Computed values

Within DFT (r2SCAN), an In atom (bonded to 6 O and 1 H; to 7 O without the defect; 2.02 Å from the defect) at an O vacancy holding one H (charge +1; as H on metal; the missing O was bonded to 3 In and 1 Zn; nearest metals In at 2.1 Å, In at 2.1 Å, In at 2.5 Å, Zn at 2.7 Å and Ga at 3.1 Å) in melt-quenched amorphous InGaZnO₄ (quench rate 3 K/ps) (remark: such values missed their lab check, which had only other elements; a learned potential made the glass) is found to have a ¹¹⁵In NMR quadrupolar coupling parameter C_Q of -73 MHz and an EFG asymmetry parameter η of 0.31. the reaction Cl₂ + Si(OH)₂(GeH₃)₂ → SiCl(OH)₂(GeH₃) + GeH₃Cl in aqueous solution (undissociated molecules at 1 mol/L in pure water, no explicit solvent) was studied in ωB97M-V/C-PCM//B3LYP-D4 (remark: checked against only a few measurements), where its reaction Gibbs energy ΔrG at 25 °C equals -356.4 kJ mol⁻¹. The (0001) extrinsic stacking fault in hexagonal aluminum nitride AlN (space group #186) was studied in LDA on r2SCAN geometries (remark: not checked against measurements), where its fault energy per unit area equals 303 mJ/m². Within DFT (r2SCAN), an In atom (bonded to 7 O; to 6 O without the defect; 3.54 Å from the defect) at an O vacancy (charge +2; the missing O was bonded to 2 In and 1 Zn; nearest metals Zn at 2.0 Å, In at 2.4 Å, In at 2.5 Å, In at 3.4 Å and In at 3.5 Å) in amorphous indium gallium zinc oxide with an atomic ratio of In:Ga:Zn = 5:1:3 (remark: such values missed their lab check, which had only other elements; a learned potential made the glass) is found to have a ¹¹⁵In NMR quadrupolar coupling parameter C_Q of 145 MHz and an EFG asymmetry parameter η of 0.61. the β-Ga₂O₃ (3̄01)-TB was studied in DFT (r2SCAN) (remark: from thin grains and few k-points, so it can be tenths of an eV off), where its highest occupied level relative to the bulk valence band maximum equals 0.20 eV and its E_LUL − E_CBM,bulk equals -0.32 eV. Within HSE06 ΔSCF on r2SCAN+rVV10 geometries, a Cl atom (bonded to C of the surface; accepting an H bond from O) of reacted ClF3 (split into CH3Cl (with CH3 from the slab, with no bond to the surface), CH3F (with CH3 from the slab, with no bond to the surface) and 2 × F (on Si)) on α-cristobalite SiO₂(101) surface with 2.4 OSi(CH3)3 and 2.4 OH groups per nm² (coverage 0.61 per nm²) (remark: not checked against measurements; one of several forms of this termination; other products may be lower) is found to have a Cl 2p3/2 binding energy shift relative to Cl bonded to 3 F in gas-phase ClF₃ of -8.28 eV. the product complex for the gas-phase ligand-exchange reaction TaF₅ + Zn(C₂H₅)₂ → Ta(C₂H₅)F₄ + Zn(C₂H₅)F (singlet) was studied in PBE0-D3(BJ)//ωB97X-D3(BJ) (remark: not checked against measurements), where its H − H(separated reactants) at 298 K equals -59.6 kJ mol⁻¹. Within HSE06 on r2SCAN geometries, an O atom (bonded to 1 In and 2 Zn; 3.56 Å from the defect) at interstitial H (charge -1; as H on metal; nearest metals Zn at 1.7 Å, Zn at 1.7 Å, Zn at 2.9 Å, In at 2.9 Å and Zn at 3.1 Å) in amorphous indium zinc oxide with an atomic In:Zn ratio of 1:3 (remark: such values missed their lab check; a learned potential made the glass; usually not the lowest form at this charge) is found to have a NQCC C_Q for ¹⁷O of 3.95 MHz.